First-principles data

r2SCAN run on W diffusion along the coincidence interface of Cu(111) with β-Si3N4(0001), matched at 9:1 surface cells, rotated by 0°, Si3N4 strained by -0.3% and -0.3% (remark: this method missed its lab check; an idealized interface) finished: E_m of the substitutional W–Cu vacancy pair along [-101] = 1.48 eV, E_m of the substitutional W–Cu vacancy pair along [1-21] = 1.48 eV